{"compound": "Fe5Ag3PtNi", "space_group": "Pmm2", "method": "HISS", "density of states within about 0.4 eV of the Fermi level [states/eV per atom]": 0.308, "spin polarisation near the Fermi level [%]": -38.66, "largest spin moment on one atom [μB]": 3.384}
{"compound": "Zr3Ag", "space_group": "Pm-3n", "method": "DFT (LDA)", "density of states within about 0.4 eV of the Fermi level [states/eV per atom]": 1.171}